DFT results

The reaction Ru(tmm)(CO)3 → Ru(tmm)(CO)2* + CO (Ru(tmm)(CO)3 = tricarbonyl(trimethylenemethane)ruthenium) at a full inhibitor layer of tris(dimethylamino)(methyl)silane (bound by SiMe(NMe2)3 + H* → SiC5H15N2* + C2H7N; 0.7 per nm²) on methylated amorphous SiO2 (a model of SiOCH), with 2.8 Si-CH3 and 1.4 OH per nm² (1.45 nm² cell, gas at 10 Pa) was studied in transition-state theory on optB88-vdW//r²SCAN+rVV10 (remark: not checked against measurements; one patch of a glass that a learned potential made; the slab may have a lower form; with estimated vibrations), where its log10 of the site-normalized net reaction rate in s⁻¹ at 150 °C, with competing channels neglected equals -14.7, its log10 of the site-normalized net reaction rate in s⁻¹ at 250 °C, with competing channels neglected equals -12.0 and its log10 of the site-normalized net reaction rate in s⁻¹ at 350 °C, with competing channels neglected equals -10.2.
Within r²SCAN + Kubo-Greenwood on PBEsol geometries, randomly located oxygen interstitial defects (O_i) in dipalladium silicide (Pd2Si) (space group P-62m, no. 189) (concentration of 3.2 per 100 host sites, no thermal vibrations, isotropic average) (remark: not checked against measurements; part may come from the host's own distortion; many defects may have changed form on relaxing; a cell changed shape, which a film might not allow) is found to have a residual electrical resistivity of 117 uOhm cm and a residual resistivity per unit defect concentration of 37 μΩ cm per % of sites.
the reaction cyclo[CCHCHCHCH]* → cyclo[CCCHCHCH]* + H* on Si-terminated CoSi2(111) was studied in harmonic transition-state theory on optB88-vdW//rev-vdW-DF2 (remark: the same calculation in rev-vdW-DF2 missed its lab check on barriers), where its log10(kf/s⁻¹) at 200 °C equals 2.4, its log10(kf/s⁻¹) at 300 °C equals 4.2, its log10(kf/s⁻¹) at 400 °C equals 5.5 and its common logarithm of the rate constant of the back reaction in s⁻¹ per site, at 300 °C and unit coverages equals 5.0.
Within r2SCAN, interstitial H in amorphous In-Ga-Zn oxide (In:Ga:Zn = 5:1:3) (charge -1, with H bonded to Zn at 1.68 Å, Zn at 1.76 Å, Zn at 1.94 Å, and 2.44 Å from the nearest O) (remark: a learned potential made the glass; this method's wavenumbers just missed their lab check) is found to have a highest H vibrational frequency in the harmonic approximation of 1360 cm^-1 and a H Bader charge of -0.43 e.
Within r²SCAN on a learned potential's geometries, an excess nitrogen atom in a-WN (avg. across cells) (remark: a learned potential made the glass; too high, as those sites weren't relaxed in DFT) is found to have a median energy of its other sites above the most stable of 2.99 eV.
an extra Mg atom in amorphous W2N (relaxed from the largest voids, mean over sites) was studied in RPBE on r²SCAN geometries (remark: not checked against measurements; a learned potential made the glass; the glass settled further at some sites), where its solution energy referenced to bulk Mg equals -0.04 eV.
gas-phase dissociative attachment (e + SiF(OH)2 → OH⁻ + SiF(OH)) was studied in B2GP-PLYP-D3(BJ)//ωB97X-D3(BJ) (remark: not checked against measurements), where its thermochemical threshold at 0 K equals 1.67 eV.
the gas-phase dissociative ionization e⁻ + CoHCl → CoH⁺ + Cl + 2 e⁻ was studied in PBE0-D3(BJ)//ωB97X-D3(BJ) (remark: not checked against measurements), where its thermochemical threshold at 0 K equals 11.99 eV.